Computed values

tetragonal AlInCu2S4 (I-42m), holes in the valence band; HSE06 with spin–orbit coupling; S at carrier concentration 1e+18 cm⁻³ and T = 900 K: 765 μV/K; S at carrier concentration 1e+19 cm⁻³ and T = 900 K: 566 μV/K; S at carrier concentration 1e+20 cm⁻³ and T = 900 K: 371 μV/K; S at carrier concentration 1e+21 cm⁻³ and T = 900 K: 191 μV/K
orthorhombic BeCd3O4 (Pmn2_1), holes in the valence band; r2SCAN with spin–orbit coupling (remark: The undoped crystal's own electrons and holes change the coefficient by 10 μV/K or more up to 10¹⁹ per cm³ at 900 K, and the second set's often at heavier doping and lower temperature too. Those values, of which some even have their sign reversed, hang on the gap, and on giving electrons and holes the same relaxation time. r2SCAN usually makes a gap too narrow. HSE06 gives these bands a gap of 1.84 eV); S at carrier concentration 1e+18 cm⁻³ and T = 900 K: -155 μV/K; S at carrier concentration 1e+19 cm⁻³ and T = 900 K: 576 μV/K; S at carrier concentration 1e+20 cm⁻³ and T = 900 K: 418 μV/K; S at carrier concentration 1e+21 cm⁻³ and T = 900 K: 232 μV/K